4H-silicon carbide, point defect P_Si by HSE => net spin moment (charge +1) 0 μB
monoclinic MgZn2Se3 (Cc), point defect Al_Zn, crystallographic site 4a located at 0.0, 0.42, 0.0 by HSE => transition level above valence band (+1/0) 2.75 eV, transition level below conduction band (+1/0) 0.03 eV
(110)-oriented orthorhombic Ag2GeSeS2 surface (Cmc21), top layer GeSeS, then Ag by r²SCAN => tensile surface stress averaged over directions 0.2 N/m
rutile tin dioxide, (Sb_Sn–V_Sn) defect complex by HSE (remark: Sb_Sn–v_Sn(+1) can rearrange into a lower defect; the host may rearrange around Sb_Sn–v_Sn(+1); the host may rearrange around Sb_Sn–v_Sn(0); Sb_Sn–v_Sn can rearrange into a lower defect) => transition level above valence band (+1/0) 1.42 eV, transition level below conduction band (+1/0) 1.42 eV